Computed values

CdSnF6 (R-3), electrons; HSE06 + spin-orbit coupling; thermopower S with 1e+18 carriers/cm³ at 300 K: -410 μV/K; thermopower S with 1e+19 carriers/cm³ at 300 K: -219 μV/K; thermopower S with 1e+20 carriers/cm³ at 300 K: -72 μV/K